Simulation summary

Crystal, Space group, System, Method, Remark, ²⁹Si isotropic hf coupling (Axx + Ayy + Azz)/3 [MHz], Silicon-29 dipolar hyperfine coupling constant (A∥ − A_iso)/2 [MHz]
Si2N2O, Cmc21, "C on N's site next to P on Si's site, charge -1, spin 1/2, about C1 symmetry, nucleus: Si with 1 O at 1.63 Å and 3 N at 1.73 to 1.75 Å, 2.99 Å from the atom with the most spin", DD-PBE0 on HSE06 geometries, this charge is never the stable one; the isotropic part lacks core polarization, 7.37, -1.07
β-trisilicon tetranitride, -, "mercury incorporated on the silicon sublattice, charge -1, spin 1/2, about Cs symmetry, nucleus: Si with 4 N at 1.69 to 1.73 Å, 1.69 Å from the atom with the most spin", PBEsol on HSE06 geometries, the isotropic part lacks core polarization, 5.58, -1.84
elemental silicon (Si), -, "manganese interstitial complexed with substitutional gold, charge 0, spin 2, about Cs symmetry, nucleus: Si with 3 Si at 2.33 to 2.38 Å, 1 Au at 2.47 Å and 1 Mn at 2.73 Å, 2.73 Å from the atom with the most spin, mean of 2 alike", DFT-HSE06, sensitive to the k-mesh; the isotropic part lacks core polarization, 19.6, 4.73
4H-carborundum, -, "chlorine incorporated on the carbon sublattice complexed with aluminum incorporated on the silicon sublattice, 4H polytype, charge -1, spin 1/2, on the hexagonal site of C and the quasi-cubic site of Si, about C1 symmetry, nucleus: Si with 4 C at 1.88 to 1.90 Å and 1 Si at 2.63 Å, 2.63 Å from the atom with the most spin", r2SCAN on HSE06 geometries, the isotropic part lacks core polarization, -11.7, -1.19